{"compound": "BaGaO8P2", "space_group": "C2/m, monoclinic", "method": "DFT-PBEsol", "formation energy [eV per atom]": -2.36}
{"compound": "AgF2H", "space_group": "R-3m, rhombohedral", "method": "DFT-PBEsol", "elastic constant C33 [GPa]": 71.94, "elastic constant C44 [GPa]": 3.49, "Poisson's ratio (Hill average)": 0.468, "longitudinal speed of sound in a polycrystal [km/s]": 3.364, "transverse speed of sound in a polycrystal [km/s]": 0.820, "elastic Debye temperature [K]": 116.1}
{"compound": "Ti2W5", "space_group": "C2/m, monoclinic", "method": "PET-OMat-S (machine-learned potential)", "remark": "without LO-TO splitting", "highest zone-center phonon [cm⁻¹]": 270}
{"compound": "GaGeP", "space_group": "P3m1", "method": "PET-OMat-S (machine-learned potential)", "remark": "without LO-TO splitting", "highest zone-center phonon [cm⁻¹]": 354}
{"compound": "HfZr2Mn3", "space_group": "P-3m1", "system": "spins ferromagnetic", "method": "DFT-r2SCAN", "magnetic moment [μB per atom]": 1.26}
{"compound": "Nb4In3", "space_group": "I4/mmm", "system": "on the lattice of Nb4Al3", "method": "DFT-PBEsol", "density of states within about 0.2 eV of the Fermi level [states/eV per atom]": 0.715}
{"compound": "Al3AuIn2Se8", "space_group": "P-4, tetragonal", "system": "at the lattice parameters of AgAl3In2Se8", "method": "DFT-PBEsol", "hole mass (harmonic mean over directions) [m_e]": 0.842, "median energy of the optical transitions [eV]": 4.442}
{"compound": "Pt3FePdNi3", "space_group": "P4mm", "method": "DFT-PBEsol", "formation energy [eV per atom]": -0.07}
{"compound": "Ca3V2O8", "space_group": "C2/m", "method": "DFT-r2SCAN", "volume [Å³ per atom]": 13.0}
{"compound": "CdMgO4Zn2", "space_group": "Pm, monoclinic", "method": "DFT-r2SCAN", "hole mass (harmonic mean over directions) [m_e]": 0.718}
{"compound": "As4SO7", "space_group": "P-1", "system": "at 4.5 GPa", "method": "rev-vdW-DF2", "electron effective mass [electron masses]": 1.51}
{"compound": "Al3Pt2", "space_group": "P-3m1, trigonal", "system": "+2% strain applied along the [11-20] axis", "method": "LAK", "density of states within about 0.2 eV of the Fermi level [states/eV per atom]": 0.166}